Q: What does r2SCAN+D3(BJ) give for C7H9NO6S (space group P-1) (0.5 GPa)?
A: The lowest optical phonon frequency at Γ (imaginary shown as negative) is 53.00 cm⁻¹.

Task: estimate the r2SCAN result for Ta2TiHfSi8 (space group P2) (applied [001]–[010] shear of +4.5%).
Answer: density of states within about 0.4 eV of the Fermi energy 0.252 states/eV per atom, strain energy 9.729 meV/atom and shear stress component 4.652 GPa